Simulation summary

We ran optB88-vdW on a two-dimensional structure of Hf3Ta2Se10 (C2/m) (2-layer stack) and found that its DOS within ~0.2 eV of EF is 0.348 states/eV per atom.
We ran BEEF-vdW on the (100) face of Cs2SrPb2Se4 (C2/m) (t_film = 8.3 Å) and found that its EA is 3.12 eV.
We ran GGA-PBEsol on the (010) face of La5NiTe2 (Pbam) (t_film = 6.3 Å) and found that its DOS within ~0.2 eV of EF is 1.196 states/eV per atom.
When B substituting for C (site 3 of 3) in TaNb5C6 (R32) (1 in 12) is calculated with r²SCAN, the energy of substitution is 0.56 eV.
We ran r2SCAN+SOC on the Cd_{In} defect in Ta3In (Pm-3n) (substitution level 1/8) and found that its DOS within ~0.4 eV of EF is 1.175 states/eV per atom.
When the neutral Vac_{As} defect in SrAs (Immm) (32-atom host supercell) is calculated with PBE0, the largest on-site spin moment is 0.028 μ_B.
When the (110) face of Ba3In2Ge4 (C2/m) (t_film = 8.4 Å) is calculated with r²SCAN, the average nearest-neighbor distance is 2.881 Å, the slab thickness between the outermost nuclei is 7.486 Å and the minimum atomic pair distance r_min is 2.470 Å.
When the Sb_{Pt} defect in PtAg3 (Pm-3m) (substitution level 1/8) is calculated with PET-MAD-S 1.6 (machine-learned potential), the energy of substitution is 0.10 eV.